| crystal | case | functional | remark | areal density of Nb(film)–Pt(electrode) contacts [per nm²] | shortest Nb(film)–Pt(electrode) distance [Å] | average Nb–Pt contact length (Nb in the film, Pt in the electrode) [Å] |
|---|---|---|---|---|---|---|
| a shorted capacitor of tetragonal (P4mm) PbTiO3 (001) between Pt(001) electrodes | 17 cation planes thick, ending in TiO2, fcc Pt strained to fit the film, abrupt single-domain model, with Nb in place of all the outermost cations at its top interface, polarized toward the top interface, at the interface that the polarization points toward | r²SCAN+rVV10 | not checked against measurements | 26.6 | 2.87 | 2.87 |